Calculated properties

With ωB97X-D3(BJ), we obtain for gaseous [(InI3)2]⁺ (doublet, rearranged, cation of: indium triiodide dimer) a ZPVE of 0.129 eV, a lowest harmonic vibrational frequency of 25 cm⁻¹ and a highest harmonic vibrational frequency of 266 cm⁻¹. With ωB97X-D3(BJ), we obtain for gaseous GeMe2(OMe)⁺ (singlet, cation of: methoxodimethylgermanium) a ZPVE of 3.160 eV. With ωB97X-D3(BJ), we obtain for gaseous BiMe3⁺ (doublet, cation of: trimethylbismuth) a ZPVE of 2.955 eV. Calculations on gaseous MnOBr⁻ (sextet, anion of: bromooxomanganese) with ωB97X-D3(BJ) yield a ZPVE of 0.079 eV. Calculations on gaseous ZrCpH⁺ (doublet, cation of: (cyclopentadienyl)hydridozirconium) with ωB97X-D3(BJ) yield a ZPVE of 2.469 eV. Calculations on gaseous GaH3(NCMe)⁻ (doublet, anion of: (acetonitrile)trihydridogallium) with ωB97X-D3(BJ) yield a ZPVE of 1.760 eV. Calculations on gaseous Fe(dmbd) (name: (2,3-dimethylbutadiene)iron) with ωB97X-D3(BJ) yield a ZPVE of 3.853 eV. With ωB97X-D3(BJ), we obtain for gaseous SbFBr⁺ (singlet, cation of: bromofluoroantimony) a ZPVE of 0.076 eV. With ωB97X-D3(BJ), we obtain for gaseous Fe(C4H6)(CO)2⁺ (doublet, cation of: (butadiene)dicarbonyliron) (remark: a ground state's spin is unsure) a ZPVE of 2.904 eV. Calculations on gaseous ZrF4(AsH3) (name: (arsine)tetrafluorozirconium) with ωB97X-D3(BJ) yield a ZPVE of 0.893 eV. Calculations on gaseous InMe2(NEtMe)⁺ (doublet, cation of: (ethylmethylamido)dimethylindium) with ωB97X-D3(BJ) yield a ZPVE of 4.917 eV. With ωB97X-D3(BJ), we obtain for gaseous Te(SiMe3)F (name: fluoro(trimethylsilyl)tellurium) a ZPVE of 3.107 eV. With ωB97X-D3(BJ), we obtain for gaseous Rh(MeCp) (name: (methylcyclopentadienyl)rhodium) a ZPVE of 3.027 eV. With ωB97X-D3(BJ), we obtain for gaseous LaCl2(NMe2)⁻ (doublet, anion of: dichloro(dimethylamido)lanthanum) a ZPVE of 2.232 eV. Calculations on gaseous RuOF2⁻ (doublet, anion of: difluorooxoruthenium) with ωB97X-D3(BJ) yield a ZPVE of 0.159 eV. With ωB97X-D3(BJ), we obtain for gaseous SnH2(OMe)⁻ (singlet, anion of: dihydrido(methoxo)tin) a ZPVE of 1.420 eV, a lowest harmonic vibrational frequency of 139 cm⁻¹ and a highest harmonic vibrational frequency of 2961 cm⁻¹.